Calculated properties

Pt(MeCp)Me3 adsorbed on bare Ir(111), non-dissociative adsorption, θ = 0.98 nm⁻² | rev-vdW-DF2 | shortest adsorbate–surface C–Ir distance 2.15 angstrom
ligand-loss step Al(N(CH3)2)3Br(ad) → Al(N(CH3)2)2Br(ad) + N(CH3)2(ad) on the Al-terminated Al3Ta(110) slab | harmonic transition-state theory on RPBE//rev-vdW-DF2 (remark: the barrier may be too low, as DFT didn't follow the whole path) | 200 °C forward rate constant, log10(k/s⁻¹) 10.2 | 300 °C forward rate constant, log10(k/s⁻¹) 10.7 | 400 °C forward rate constant, log10(k/s⁻¹) 11.0 | log10 k_b (s⁻¹ per site, unit coverages) at 300 °C -1.1
monoclinic HfO2 (P21/c), interstitial N next to interstitial N, charge -1, spin 1/2, about Ci symmetry, nucleus: N with 1 N at 1.16 Å and 3 Hf at 2.12 to 2.82 Å, part of the defect and with the most spin, mean of 2 alike | HSE | PAW-sphere p spin population of the atom 0.225 electrons
NiSi2, B step (close-packed, with a triangular microfacet) on the (111) surface, fluorite structure, unreconstructed, terrace ending in a whole Si-Ni-Si layer, one layer high, from the vicinal (110) surface with terraces 4.4 Å wide, lowest-energy edge termination in PBEsol at midway chemical potentials, whose least coordinated atom is Ni with 6 neighbours, stoichiometric | r2SCAN+rVV10 on rescaled PBEsol geometries (remark: this method missed its lab check) | E_step per period along the step 410 meV | step energy per unit length 107.8 meV/Å
adsorbate-free (111) surface of CoSi2 with Si/Co/Si as its top three atomic layers, surface Si atom (bonded to 3 Co and 2 Si, and to N of the adsorbate; level with the adsorbate-free surface's top heavy atom; one of 2 alike) beside intact adsorbed NO, θ = 0.91 nm⁻² | PBEsol ΔSCF on r2SCAN+rVV10 geometries (remark: its lab check passed, but had no case like this) | binding energy E_b of the silicon 2p3/2 level with respect to the Fermi energy after calibration to one experimental line 99.66 eV | Si 2p3/2 BE shift from the substrate signal 0.09 eV
reaction of HCl with SiH2(GeH3)–GeH3 (model compound for SiGe) that cleaves the Si–Ge linkage in aqueous solution, 3 more waters included explicitly, 1 mol dm⁻³ etchant with its components already associated, proceeds directly with no adduct | PBE0-D3(BJ)/SMD//B3LYP-D4 (remark: this method missed its lab check) | Gibbs energy change ΔG for forming the prereaction complex from the separated reactants at 25 °C 30.4 kJ mol⁻¹ | Gibbs free energy change from the separated reactants to the bond-cleaved intermediate bearing a new group on the central atom at 25 °C 114.5 kJ mol⁻¹ | Gibbs free energy of the product complex relative to the separated reactants at 25 °C 3.3 kJ mol⁻¹
surface reaction CHNCH_ads → HCN_ads + CH_ads at the Al/Ir-terminated (110) surface of IrAl | r2SCAN+rVV10//rev-vdW-DF2 (remark: not checked against measurements) | surface reaction energy ΔE, each adsorbate in its own cell 0.26 eV
GaAs (F-43m) with Ge on 6.25% of the Ga sites (1.4×10²¹ cm⁻³), periodic array of neutral dopants, at the undoped r2SCAN lattice, no spin-orbit coupling | r²SCAN (remark: not checked against measurements; the band is ill-defined at some k-points; the sampled k-points may miss some valleys) | ε_F − ε_c 0.775 eV
zinc-blende GeSi (F-43m), Br substitutional on Ge (BrGe), atoms exchanged with reservoirs of the pure elements | HSE (remark: not converged with the cell's size; not checked against measurements) | E_form at the VBM (q = -1) 4.74 eV
a single Ni adatom on Cu(111) | GGA-PBEsol (remark: the same calculation in r2SCAN+rVV10 missed its lab check on barriers) | surface migration energy by the hopping mechanism, easiest direction 0.050 eV
clean AlN(10-10), ordered monolayer of the thiol C12H26S (R-SH → RS* + H*, R = dodecyl, H* on a surface anion), 2.59 × 10¹⁴ molecules/cm², 2 per cell | rev-vdW-DF2 (remark: not checked against measurements) | ΔE_rxn per molecule (vs uncoated surface + gas, negative if favourable) -3.94 eV | area-normalised energy of reaction between the uncoated substrate and the vapour (negative when exothermic) -10.2 eV/nm²
an isolated pair of neutral C and Sb atoms, lowest electronic state found, relative to the separate atoms | scalar-relativistic Hartree-Fock (remark: not checked against measurements) | interaction potential at an internuclear distance of 1.8 Å -1.020 eV
solid Tl(Me)3, molecular crystal, space group P-1 | r2SCAN-D4//rev-vdW-DF2 (remark: the same calculation in rev-vdW-DF2 missed its lab check on differences between like compounds) | electronic sublimation energy (no vibrational corrections) 68.9 kJ mol⁻¹ | ΔH_sub(298 K) 61.5 kJ mol⁻¹ | D4 dispersion contribution to the static sublimation energy 28.0 kJ mol⁻¹
pristine RuAl(110), surface Ru atom (bonded to H, 6 Al and 4 Ru; level with the adsorbate-free surface's top heavy atom) beside reacted SiH2I2 (split into SiH (on Ru), H (on Ru), I (on Ru) and I (on Al and Ru)), θ = 1.00 nm⁻² | r2SCAN on r2SCAN+rVV10 geometries (remark: other products may be lower) | atoms-in-molecules (AIM) charge on Ru in the ground state -1.61 e | q_Bader(Ru) with the core hole (hole charge included) -1.48 e
4H-silicon carbide, vacancy–As complex (VC–AsSi), 4H polytype, charge 0, spin 1/2, on the hexagonal site of Si and the quasi-cubic site of C, about Cs symmetry, nucleus: Si with 3 C at 1.88 Å, with the most spin | PBEsol on HSE06 geometries (remark: the isotropic part lacks core polarization) | A_iso(²⁹Si) -359 MHz | silicon-29 dipolar hyperfine coupling constant (A∥ − A_iso)/2 -43.1 MHz
aqueous cleavage of the Si-H bond of Si-H at a corner of a ten-atom cage cut from silicon and capped with H, as on a (111) face (a cluster model of silicon) by water, 3 additional explicit water molecules, pure water, associative mechanism | r2SCAN-D4/SMD//B3LYP-D4 (remark: this method missed its lab check) | activation free energy at 25 °C (largest rise from the reactants or any earlier minimum) 125.1 kJ mol⁻¹ | decadic logarithm of the Eyring–Polanyi rate per bond in s⁻¹ at 25 °C in neat water -9.1
amorphous SiO2 surface with an OH density of 4.1 nm⁻², reaction Ru(acac)2(CO)2 → Ru(acac)2(CO)* + CO (Ru(acac)2(CO)2 = bis(acetylacetonato)dicarbonylruthenium) at a full inhibitor layer of bis(dimethylamino)dimethylsilane (bound by SiMe2(NMe2)2 + H* → SiC4H12N* + C2H7N; 2.1 per nm²), less one molecule per cell,, cell footprint 1.45 nm² | optB88-vdW//r2SCAN+rVV10 (remark: not checked against measurements; an unconfirmed saddle; one patch of a glass that a learned potential made; the reference layer relaxed to a lower form; the slab has a lower form) | E_TS relative to the separated reactants 0.92 eV | activation energy E_a referenced to the adsorbed state 2.46 eV | change in transition-state energy due to the inhibitor (inhibited − uninhibited, most favorable site on each) 0.46 eV
Cu with native oxide, represented by Cu2O(100) bearing 5.6 bridging OH/nm², compared to SiOCH-like methylated a-SiO2 bearing 2.8 Si-CH3/nm² and 1.4 OH/nm², initial uptake of bis(ethylcyclopentadienyl)ruthenium after the inhibitor acetic acid (100 Pa; a layer with a one-molecule gap in each cell wherever it stays, which leaves SiOCH with none), partial pressure of the precursor: 10 Pa | transition-state theory on rev-vdW-DF2//r2SCAN+rVV10 (no better than guessing on published processes) (remark: this method missed its lab check on sticking probabilities; first steps on ideal surfaces, not a film's selectivity; one patch of a glass that a learned potential made; the slab may have a lower form; this approach missed its lab check on selectivity; uptake on SiOCH may be too high; uptake on oxidised Cu may be too low) | log₁₀ of the uptake-rate ratio of oxidized Cu to SiOCH at 250 °C -0.7 | log₁₀ of the uptake-rate ratio of oxidized Cu to SiOCH at 350 °C -1.2
WSi2, step along [1-11] on the (110) surface, C11b structure, unreconstructed, one layer high, from the vicinal (3 2 -1) surface with terraces 9.8 Å wide, third lowest-energy edge termination in PBEsol at midway chemical potentials, whose least coordinated atom is W with 5 neighbours, with 1 fewer Si atom per period than the crystal and its terraces would have, mean over the Si atoms with 8 neighbours within 3.13 Å | GGA-PBEsol | displacement u_⊥ from the bulk lattice site (normal to the vicinal plane, positive outwards) 0.03 angstrom | mean signed deviation of bond lengths from their bulk values 0.5 %
the gas-phase reaction SeMe(NHtBu) → SeMe + NHtBu | PBE0-D3(BJ) (remark: not checked against measurements) | DH_298 (bond dissociation enthalpy) 220.0 kJ mol⁻¹ | entropy change of the reaction at 298 K and 1 bar 175 J/(mol K)
aqueous cleavage of the Si-O bond of Si(CH3)(OH)2-OSiH3 (a cluster model of a low-k organosilicate) by water (helped by H2PO4⁻), 3 added explicit waters, c(etchant) = 1 mol/L, along the associative path | ωB97M-V/SMD//B3LYP-D4 (remark: this method missed its lab check; in ωB97M-V/SMD it lies below a neighboring minimum, so is no barrier from that side) | first transition-state free energy with respect to infinitely separated reactants (silicon–oxygen bond formation and hydrogen transfer, 25 °C) 70.7 kJ mol⁻¹ | G_rel of transition state 2 (H transfer and Si–O bond rupture, 25 °C, zero at the isolated reactants) 80.6 kJ mol⁻¹
cesium–rhenium neutral-atom pair in isolation, best candidate found for the electronic ground state | scalar-relativistic r2SCAN | energy of the highest occupied orbital at an internuclear distance of 1.5 Å -3.97 eV | energy of the highest occupied orbital at an internuclear distance of 1.6 Å -3.83 eV | energy of the highest occupied orbital at an internuclear distance of 1.8 Å -3.99 eV | energy of the highest occupied orbital at an internuclear distance of 2 Å -3.81 eV | energy of the highest occupied orbital at an internuclear distance of 2.2 Å -3.54 eV | energy of the highest occupied orbital at an internuclear distance of 2.4 Å -3.27 eV
Si (Fd-3m), interstitial Cr at the perfect 60° dislocation, Burgers vector 1/2⟨110⟩, line along ⟨110⟩, glide plane (111), core structure: glide set, with a 5/7 ring and its core atoms paired along the line, one defect per 15.4 Å of line | r²SCAN | shortest interatomic distance to Cr at the core in charge state +1 2.66 angstrom | Löwdin charge on Cr at the dislocation core in charge state +1 0.79 e | Hirshfeld magnetic moment of Cr at the dislocation core in charge state +1 4.02 μ_B | lowest-energy site to core center distance (q = +1) 1.1 angstrom | Voronoi excess volume, before segregation, of its most favourable core site at charge +1 2.4 %
Al2O3 (amorphous, 7.2 surface F per nm²), C atom (bonded to O and Co; C-O 1.18 Å, C-Co 1.67 Å) of intact adsorbed CoCp(CO)2, θ = 0.90 nm⁻² | r2SCAN ΔSCF on r2SCAN+rVV10 geometries (remark: its lab check passed, but had no case like this; one small patch, and a learned potential made the glass; the surface is metastable, as it has a lower form; a bond of the surface opens) | C 1s binding energy (referenced to the vacuum level of the adsorbate-free surface, calibrated to one measured line) 293.48 eV